Computed values

Compound	System	Theory	Remark	Result
Ge–H bond scission by OH⁻(aq) in the SiGe model cluster Ge(SiH3)F2–H	1 M etchant, 3 more waters treated explicitly, associative channel, distinct from the lowest-lying path found	DLPNO-CCSD(T)/CBS//B3LYP-D4 plus ωB97M-V/SMD solvation	this method missed its lab check; rough, as a constrained structure stands in for a saddle; ωB97M-V's barriers for Ge and SiGe are far above those from measured etch rates	effective activation Gibbs energy at 25 °C (maximum rise above the lowest preceding minimum, reactants included) 141.1 kJ mol⁻¹
the aqueous cleavage of the Si-O bond of Si(OH)F2-OSi(OH)3 (a cluster model of SiO2) by HF with H3O⁺	3 further explicit waters, etchant at 1 mol/L, its parts already together, associative path	LC-ωPBE-D3(BJ)/SMD//B3LYP-D4	this method missed its lab check	effective activation Gibbs energy at 25 °C (maximum rise above the lowest preceding minimum, reactants included) 46.9 kJ mol⁻¹; log10 of the pseudo-first-order Eyring rate constant per bond in s⁻¹ at 25 °C and 1 mol/L preassociated etchant 4.6
aqueous cleavage of the B-N bond of B(NH2)(OH)-NHB(NH2)2 (a cluster model of boron nitride) by F⁻	1 M etchant, 3 more waters treated explicitly, associative channel, distinct from the lowest-lying path found	ωB97M-V/SMD//B3LYP-D4	this method missed its lab check	effective activation Gibbs energy at 25 °C (maximum rise above the lowest preceding minimum, reactants included) 99.9 kJ mol⁻¹
aqueous-phase reaction of NH2O⁻ with SiH(SiH3)2-SiH3 (Si cluster model) that breaks the Si-Si bond	1 M etchant, 3 more waters treated explicitly, associative channel	ωB97M-V/SMD//B3LYP-D4	this method missed its lab check	effective activation Gibbs energy at 25 °C (maximum rise above the lowest preceding minimum, reactants included) 65.2 kJ mol⁻¹; log10 of the Eyring rate constant per bond (s⁻¹) at 25 °C and 1 M etchant 1.4; log10 of the bimolecular Eyring rate constant per bond (L mol⁻¹ s⁻¹, 25 °C, dilute limit) 1.4
aqueous cleavage of the Si-O bond of SiH-O at a corner of the cage Si4O6, whose other corners bear H (a cluster model of hydrogen silsesquioxane) by HF with H3O⁺	3 additional explicit water molecules, 1 M preassociated etchant, associative pathway	r2SCAN-D4/SMD//B3LYP-D4	this method missed its lab check	effective activation Gibbs energy at 25 °C (maximum rise above the lowest preceding minimum, reactants included) 41.4 kJ mol⁻¹; log10 of the pseudo-first-order Eyring rate constant per bond in s⁻¹ at 25 °C and 1 mol/L preassociated etchant 5.5
aqueous cleavage of the Si-O bond of Si(OH)2F-OSi(OH)3 (a cluster model of SiO2) by water (helped by NH4⁺)	1 M etchant, 3 more waters treated explicitly, associative channel	ωB97M-V/SMD//B3LYP-D4	this method missed its lab check	effective activation Gibbs energy at 25 °C (maximum rise above the lowest preceding minimum, reactants included) 60.5 kJ mol⁻¹; log10 of the Eyring rate constant per bond (s⁻¹) at 25 °C and 1 M etchant 2.2; log10 of the bimolecular Eyring rate constant per bond (L mol⁻¹ s⁻¹, 25 °C, dilute limit) 2.2
Si-Ge bond oxidation in an aqueous medium with HO2⁻ as the oxidant (SiGe represented by a SiH2(OH)-GeH3 cluster)	3 additional explicit water molecules, 1 M etchant, stepwise oxidation	ωB97M-V/C-PCM//B3LYP-D4	this method missed its lab check; ωB97M-V's barriers for Ge and SiGe are far above those from measured etch rates	effective activation Gibbs energy at 25 °C (maximum rise above the lowest preceding minimum, reactants included) 31.1 kJ mol⁻¹; log10 of the Eyring rate constant per bond (s⁻¹) at 25 °C and 1 M etchant 7.3
aqueous Ge–Si hydrolysis (cluster: Ge(SiH3)(OH)2-SiH3, model for: SiGe, reagent: H2O, assisting species: HF)	with 3 extra explicit water molecules and 1 M etchant, via a direct route with no adduct, other than the lowest route identified	ωB97M-V/SMD//B3LYP-D4	this method missed its lab check; ωB97M-V's barriers for Ge and SiGe are far above those from measured etch rates	effective activation Gibbs energy at 25 °C (maximum rise above the lowest preceding minimum, reactants included) 164.6 kJ mol⁻¹